r2SCAN gives SrAu3In3 (Pmmn) a Re(ε) at 633 nm of -13 and an ε2 at 633 nm of 14.
r2SCAN gives Ti4Fe3Co (Pmmm) a Re(ε) at 633 nm of 8.7 and an ε2 at 633 nm of 28.
r2SCAN gives hexagonal Mg₃Pd₂PtSc₃ (No. 189) a Re(ε) at 633 nm of -8.2 and an ε2 at 633 nm of 14.
r2SCAN+rVV10 gives K4Sb3 (Cmcm) a Re(ε) at 633 nm of 10 and an ε2 at 633 nm of 4.2.
r2SCAN gives Ta8Mo (I4/mmm) a Re(ε) at 633 nm of -1.7 and an ε2 at 633 nm of 11.
r2SCAN gives tetragonal La₂Pt₃RhZn₄ (No. 115) a Re(ε) at 633 nm of -3.6 and an ε2 at 633 nm of 17.
r2SCAN predicts that tetragonal AuTa₂ (No. 139) has a Re(ε) at 633 nm of -1.4 and an ε2 at 633 nm of 22.
r2SCAN predicts that AuSb (Cm) has a Re(ε) at 633 nm of -34 and an ε2 at 633 nm of 27.
r2SCAN gives orthorhombic NO₂Ti₆ (No. 58) a Re(ε) at 633 nm of 4.8 and an ε2 at 633 nm of 21.
r2SCAN predicts that monoclinic Ir₃Rh₃Ti₂ (No. 6) has a Re(ε) at 633 nm of 12 and an ε2 at 633 nm of 40.
r2SCAN predicts that tetragonal AgAuCuPt (No. 99) has a Re(ε) at 633 nm of -11 and an ε2 at 633 nm of 17.
r2SCAN gives tetragonal Pd₂SnY₅ (No. 140) a Re(ε) at 633 nm of -3.3 and an ε2 at 633 nm of 16.
r2SCAN predicts that cubic In₇Y (No. 225) has a Re(ε) at 633 nm of -29 and an ε2 at 633 nm of 20.
r2SCAN predicts that rhombohedral AuCu₆Zn₁₂ (No. 148) has a Re(ε) at 633 nm of -17 and an ε2 at 633 nm of 20.
r2SCAN predicts that orthorhombic C₂LaNi (No. 38) has a Re(ε) at 633 nm of 3.8 and an ε2 at 633 nm of 11.
r2SCAN gives cubic CrGaRu₂ (No. 225) a Re(ε) at 633 nm of 14 and an ε2 at 633 nm of 37.
r2SCAN gives L12 Pt3Ag (Pm-3m) a Re(ε) at 633 nm of -19 and an ε2 at 633 nm of 19.
r2SCAN predicts that orthorhombic BC₃Y₃ (No. 63) has a Re(ε) at 633 nm of 5.6 and an ε2 at 633 nm of 8.3.
r2SCAN gives tetragonal CrTa₄ (No. 87) a Re(ε) at 633 nm of 0.01 and an ε2 at 633 nm of 19.
r2SCAN predicts that Hf6CoAl2 (P-62m) has a Re(ε) at 633 nm of 5.0 and an ε2 at 633 nm of 18.
r2SCAN+rVV10 predicts that monoclinic AsRh₂Te₃Y₆ (No. 12) has a Re(ε) at 633 nm of 11 and an ε2 at 633 nm of 9.3.
r2SCAN gives tetragonal Cu₃Ga₄PtSr₂ (No. 115) a Re(ε) at 633 nm of -15 and an ε2 at 633 nm of 13.
r2SCAN gives orthorhombic ordered Sr₁.₅Ca₁.₅Zn₂ (No. 38) a Re(ε) at 633 nm of -11 and an ε2 at 633 nm of 7.1.
r2SCAN gives BaAu9Bi2 (R-3m) a Re(ε) at 633 nm of 1.3 and an ε2 at 633 nm of 21.
r2SCAN predicts that tetragonal Al₂BaMgRh (No. 123) has a Re(ε) at 633 nm of 11 and an ε2 at 633 nm of 14.
r2SCAN predicts that cubic CdNpO₆Rb₂ (No. 225) has a Re(ε) at 633 nm of 4.9 and an ε2 at 633 nm of 0.39.
r2SCAN gives orthorhombic CuRuZr₃ (No. 63) a Re(ε) at 633 nm of -2.5 and an ε2 at 633 nm of 25.
r2SCAN gives tetragonal Sc₂YZr₂ (No. 127) a Re(ε) at 633 nm of -0.95 and an ε2 at 633 nm of 25.
r2SCAN predicts that tetragonal MgSnY₂ (No. 123) has a Re(ε) at 633 nm of 2.6 and an ε2 at 633 nm of 16.
r2SCAN predicts that rhombohedral In₂Sc₃ (No. 166) has a Re(ε) at 633 nm of 5.1 and an ε2 at 633 nm of 16.
r2SCAN gives Zr2Nb2Au (I4/mmm) a Re(ε) at 633 nm of -6.5 and an ε2 at 633 nm of 27.
r2SCAN gives Ti6Ga2C (P4/mmm) a Re(ε) at 633 nm of 7.8 and an ε2 at 633 nm of 21.